Computed values

We ran r2SCAN on ordered Zr$_{0.75}$Ti$_{0.25}$Se$_2$ in Cm (remark: doubtful: the cell and its end members may not have kept one structure) and found that its excess enthalpy over a mechanical mixture of P21/m ZrSe$_2$ and P21/m TiSe$_2$ is 15.18 meV atom⁻¹.

When ordered Zr$_{0.5}$Ti$_{0.5}$Se$_2$ in P-1 is calculated with HSE06 (remark: doubtful: the cell and its end members may not have kept one structure), the excess enthalpy over a mechanical mixture of P21/m ZrSe$_2$ and P21/m TiSe$_2$ is 27.41 meV atom⁻¹.